Calculated properties

Crystal	Space group	System	Theory	Remark	Result
defect complex V_O + 2 H near the heterointerface of an amorphous SiO2 film on amorphous InGaZnO4	-	within non-crystalline SiO2, 1.6 Å from interface no. 1	HISS	one site in one model; the passivant doesn't stay bonded at the defect; includes a wider rearrangement of the stack; its depth differs with its charge; not checked against measurements	passivation reaction energy (negative if exothermic) exchanging atoms with H2 molecules (Fermi level at mid-gap of amorphous InGaZnO4) -3.19 eV
gaseous TaCl5(PH3)⁻	-	doublet, anion of: pentachloro(phosphine)tantalum	ωB97X-D3(BJ)	-	Hirshfeld charge on the Ta atom 0.33 e; least positive Hirshfeld charge on one Cl atom -0.34 e; most positive Hirshfeld charge on one Cl atom -0.25 e; Hirshfeld charge on the phosphine ligand 0.14 e; Hirshfeld spin population on the Ta atom 0.73; lowest Hirshfeld spin population on one Cl atom 0.00
wurtzite AlN with Nd on 25% of the cation sites	-	stress-free, one quasi-random Al36Nd12N48 cell	HSE06 hybrid DFT	the same calculation in r2SCAN+rVV10 missed its lab check	electromechanical coupling kt² 6.0 %
the gas-phase ion-pair formation e⁻ + SbO2Cl → SbO2⁺ + Cl⁻ + e⁻	-	-	ωB97M-V//ωB97X-D3(BJ)	not checked against measurements; unsure, as CCSD(T) disagrees; a ground state's spin is unsure	thermochemical threshold energy at 0 K 8.88 eV
CHOH* → CH* + OH* on Al/Sc-terminated Al3Sc(111)	-	-	RPBE//rev-vdW-DF2	not checked against measurements	reaction energy (each species adsorbed separately) -1.16 eV
SiBr2Cl(a) → SiBrCl(a) + Br(a) step on the C49-TiSi2(021) slab terminated by Si (bulk cell with a < c < b)	-	-	rev-vdW-DF2	this method missed its lab check	activation barrier from the adsorbed reactant 0.40 eV
the gas-phase dissociative electron attachment e⁻ + CH2(SiMe3)2 → (CH3)3SiCH2Si(CH2)(CH3)2⁻ + H	-	parent molecule: bis(trimethylsilyl)methane	CCSD(T)//ωB97X-D3(BJ)	not checked against measurements	thermochemical threshold energy at 0 K 3.17 eV
β-silicon nitride	P63/m	Rh_Si, lowest-energy configuration for each charge state	HSE06 hybrid DFT	not checked against measurements	relaxation volume (charge -1, Fermi level at the valence band top) 8.6 Å³; relaxation volume (charge -1, Fermi level at the conduction band bottom) 6.4 Å³
clean CoSi2(111) surface with Si–Co–Si trilayer termination	-	C atom (bonded to 3 H and Al; one of 2 alike) of intact adsorbed AlMe2Cl, coverage = 0.91/nm2	RPBE ΔSCF on r2SCAN+rVV10 geometries	its lab check passed, but had no case like this; at best metastable, as a reacted form is lower	core-level C 1s binding energy (from the Fermi level, calibrated to one measured line) 282.65 eV
gaseous In(MeCp)Me2	-	name: dimethyl(methylcyclopentadienyl)indium	ωB97M-V without VV10//ωB97X-D3(BJ)	not checked against measurements	mean static electronic polarizability 19.8 Å³
a-SiO2 (4.1 OH/nm²)	-	reaction O-H* + AlMe2(OiPr) → O-AlMe(OiPr)* + CH4 (AlMe2(OiPr) = isopropoxodimethylaluminium) at a full inhibitor layer of (dimethylamino)trimethylsilane (bound by SiMe3(NMe2) + H* → SiC3H9* + C2H7N; 2.8 per nm²), 10 Pa gas pressure, 1.45 nm² cell	transition-state theory on optB88-vdW//r2SCAN+rVV10	not checked against measurements; one patch of a glass that a learned potential made; the slab has a lower form; with estimated vibrations	log10 of the net rate per site in s⁻¹, ignoring competing reactions (150 °C) -6.5; log10 of the net rate per site in s⁻¹, ignoring competing reactions (250 °C) -6.0; log10 of the net rate per site in s⁻¹, ignoring competing reactions (350 °C) -5.7
a-HfO2 on a-Al2O3	-	Al atom (bonded to 4 O at 1.72 to 2.02 Å; 1.8 Å from the defect's centre; 1.6 Å into the amorphous Al2O3 from the interface) at an O vacancy (charge 0; 1.9 Å into the amorphous Al2O3 from the interface) in a stack	r2SCAN ΔSCF on HSE06 geometries	atoms' shifts narrowly missed their lab check; one small model of the interface; the frozen core made Al's shifts 12% off in test molecules	core-level Al 2p binding-energy shift (relative to the same atom without the defect) -0.75 eV
indium arsenide	F-43m	hexagonal stacking band of 4 layers on (111), both interfaces combined	PBEsol on r2SCAN geometries	not checked against measurements	fault energy 63.9 mJ/m²
gas-phase reaction Sc(OiPr)3 + NH3 → Sc(NH2)(OiPr)2 + iPrOH	-	-	PBE0-D3(BJ)	not checked against measurements	reaction enthalpy at 298 K 73.7 kJ/mol; reaction entropy at 298 K and 1 bar 24 J/(mol K)
N vacancy near the interface of pseudomorphic Al0.25Ga0.75N on GaN(0001)	-	6.2 Å into the GaN from interface 2, the N face, (000-1), of GaN against Al0.25Ga0.75N, at a site bonded to 4 Ga, Fermi level at the VBM of GaN, against N2 molecules	HSE06 hybrid DFT	one site in one model; not checked against measurements	formation energy (charge +3) 0.14 eV; formation energy (charge +2) 0.66 eV; formation energy (charge +1) 1.08 eV; formation energy (charge 0) 4.19 eV; formation energy (charge -1) 7.37 eV
Sn-substituted R3m InGaZnO4 (In-site fraction 4%, dopant density 4.9×10²⁰ cm⁻³)	-	crystal with separate Ga and Zn layers, neutral dopants in a periodic supercell, undoped r2SCAN lattice parameters, without SOC	TASK on r2SCAN geometries	not checked against measurements	number of free electrons per dopant 1
amorphous WO3 with 4.1 OH/nm² (model of the native oxide on W)	-	pyridine adsorbed, 1.46 nm² periodic slab model	r2SCAN+rVV10	one patch of a glass that a learned potential made	change in the cell's dipole moment on adsorption (positive if its positive end points outward) 0.59 e Å; zero-point correction to the adsorption energy 0.07 eV; harmonic entropy of adsorption (250 °C, 1 bar) -175 J/(mol K)
titanium trialuminide	I4/mmm	Ru_Ti, tetragonal D0_22-ordered, space group I4/mmm (No. 139)	RPBE + defect scattering theory	not checked against measurements	residual resistivity in the dilute limit (averaged over directions) 33.7 μΩ cm per at.%
gas-phase reaction RhCp(C2Me2)(CO) → RhCp(CO) + butyne	-	C2Me2: 2-butyne, butyne: 2-butyne	a collision-limit estimate on ωB97M(2)//PBE0-D3(BJ)	not checked against measurements; a ground state's spin is unsure	log10 of an upper bound on the high-pressure rate constant in s⁻¹ (200 °C) -2.9; log10 of an upper bound on the high-pressure rate constant in s⁻¹ (300 °C) 0.8; log10 of an upper bound on the high-pressure rate constant in s⁻¹ (400 °C) 3.5
Ni(CH2CHCH2)2* fragmentation step giving Ni(CH2CHCH2)* + CH2CHCH2* on an Ni(111) slab	-	-	harmonic transition-state theory on RPBE//rev-vdW-DF2	close to its periodic image, so may depend on the cell's size; it probably has a faster way to split; DFT didn't follow the whole path	log10 of the forward rate constant in s⁻¹ (200 °C) 9.6; log10 of the forward rate constant in s⁻¹ (300 °C) 10.3; log10 of the forward rate constant in s⁻¹ (400 °C) 10.7; log10 of the backward rate constant in s⁻¹ (300 °C, per site at unit coverages) 4.6; log10 of the reaction probability per collision from the gas (300 °C) -7.0
polar o-phase (Pca21) ZrO2 (010) film with 6 layers of metal ions and vacuum on both sides	-	polar c axis, bare surfaces	HSE06 on r2SCAN+rVV10 geometries	not checked against measurements; the k-mesh can miss a band edge	ionisation energy (mean of both faces) 8.10 eV; electron affinity (mean of both faces) 2.93 eV; theoretical band gap (counting any surface states) 5.2 eV
S vacancy near the interface of a-Al2O3 on ML MoS2	-	1.5 Å into the monolayer MoS2 from interface 1, total charge 0, reaction: the S vacancy + H2 → 2 H on its cations	HSE06+D3(BJ)	one path at one site in one model; not checked against measurements	energy of the initial state relative to the neutral site alone and H2 in the gas -0.03 eV; energy of the final state relative to the neutral site alone and H2 in the gas -0.54 eV
N at the coincidence interface of Ru(0001) with N-terminated TiN(111)	-	on the most loosely packed Ru site, 1.01 nm²/solute, 16:13 matched surface cells, rotated 13.9°, TiN strained by 0.3%/0.3%	r2SCAN meta-GGA	not checked against measurements; an idealized interface, with no sites tried inside the TiN; the solute relaxes over 1 Å off that site	segregation energy from an interstitial site in bulk Ru (negative if bound) 1.42 eV
silicon-I	-	(H_i–Pd_Si) defect complex, charge 0, spin 1/2, about C1 symmetry, nucleus: Pd with 1 H at 1.66 Å and 4 Si at 2.33 to 2.44 Å, part of the defect, 2.41 Å from the atom with the most spin	DD-PBE0 on HSE06 geometries	transition-metal guests' couplings missed their lab check; the orbital term is left out, and may be large	isotropic ¹⁰⁵Pd hyperfine coupling a 1.57 MHz; axial ¹⁰⁵Pd hyperfine coupling b (A∥ = a + 2b) -20.7 MHz
dissociative electron attachment to gas-phase PbF producing Pb⁻ and F	-	-	PBE0-D3(BJ)//ωB97X-D3(BJ)	not checked against measurements	thermochemical threshold energy at 0 K 3.48 eV
substitutional N at the O site in low-density amorphous InGaZnO4 (ρ = 4.75 g/cm³)	-	O site originally coordinated by Ga (1.82 Å) and two In (2.06 and 2.11 Å)	HISS	a learned potential made the glass; not checked against measurements, and a related check on crystals missed; a single hole may be bound too weakly; one site in one model	transition level below conduction band (+1/0) 1.54 eV; transition level below conduction band (0/-1) 0.52 eV; transition level above valence band (+1/0) 2.07 eV; transition level above valence band (0/-1) 3.09 eV
ordered Hf0.5Zr0.5O2	Pc	N_i, ferroelectric orthorhombic phase with alternating (001) planes of Hf and Zr, q = +3	r2SCAN meta-GGA	such values missed their lab check, which had only other elements; the frozen core may make Hf's shifts 10 to 20% too large	initial-state Hf 4f binding-energy shift from the perfect crystal (one atom 2.3 Å from the defect's centre) 0.55 eV; initial-state Hf 4f binding-energy shift from the perfect crystal (one atom 2.4 Å from the defect's centre) 0.65 eV; initial-state Hf 4f binding-energy shift from the perfect crystal (one atom 3.4 Å from the defect's centre) 0.43 eV
interstitial H in non-crystalline In-Zn oxide of metal ratio In:Zn = 1:2	-	mean over O[3In+1Zn] environments	r2SCAN meta-GGA	a learned potential made the glass; not checked against measurements	energy relative to the average O site (charge +1) 0.08 eV
SiC (polytype 3C, space group F-43m, dopant As, Si-site dopant occupancy 3.7%, concentration 1.8×10²¹ cm⁻³)	-	neutral dopants arranged periodically, fixed undoped r2SCAN cell, without spin-orbit interaction	r2SCAN meta-GGA	not checked against measurements	Fermi level above the conduction band edge 0.702 eV
rhombohedral Sb2Te3	R-3m	Y on Sb's site, with the pure elements as reservoirs	r2SCAN+rVV10 with HSE06 band edges	an unsure finite-size correction; not checked against measurements	formation energy with Fermi level in mid gap -3.62 eV; most stable charge with Fermi level in mid gap 0.00 e
Si vacancy near the SiO2/Si0.75Ge0.25(001) interface (Si0.75Ge0.25 strained to Si)	-	4.8 Å into Si0.75Ge0.25 from interface 2, local environment 1 Ge + 3 Si	r2SCAN meta-GGA	one site in one model; a nearby site is lower; a lower state of another sort isn't counted; includes a wider rearrangement of the stack; the same calculation in HSE06 missed its lab check	effective correlation energy U (charge -1) 0.39 eV; effective correlation energy U (charge -2) 0.43 eV
clean (110) surface of tungsten	-	reaction [C2H3O2]* + HfCp2Cl2 → Cl* + [C2H3O2]Hf(C5H5)2Cl* (HfCp2Cl2 = dichlorobis(cyclopentadienyl)hafnium) at a full inhibitor layer of acetic acid (bound by AcOH → C2H3O2* + ½ H2; 7.4 per nm²), less one molecule per cell,, 10 Pa gas pressure, 1.48 nm² cell	transition-state theory on rev-vdW-DF2//r2SCAN+rVV10	not checked against measurements; a structure isn't fully relaxed; an upper limit; from a constrained structure, not a true saddle; the true top may be higher; with estimated vibrations	log10 of the reaction probability per collision (250 °C) -23.2